crystal; space group; system; method; remark; result
monoclinic HfZrTa2S8; P2/m; -; PBE+D3(BJ); -; mean density of states in a window of roughly ±0.4 eV centred on E_F 0.346 states/eV per atom
triclinic HfTi5N6; P-1; biaxially strained by -2.4% in the (100) plane; PBE; doubtful: it relaxed to a cell whose proportions differ from the given one's by over 8%; "mean density of states in a window of roughly ±0.4 eV centred on E_F 0.393 states/eV per atom; E_strain 24.84 meV/atom; average in-plane stress (tensile positive) -17.79 GPa"
orthorhombic Na9Sn4; Cmcm; [010]–[001] shear strain: +4.5%; vdW-DF; -; mean density of states in a window of roughly ±0.4 eV centred on E_F 0.286 states/eV per atom
trigonal TaNb3S4Se4; P3m1; biaxially strained by +3.6% in the (0001) plane; PBE+D3(BJ); doubtful: the average over energy may be far from the value at the Fermi level itself, and can even change the other way; mean density of states in a window of roughly ±0.4 eV centred on E_F 0.692 states/eV per atom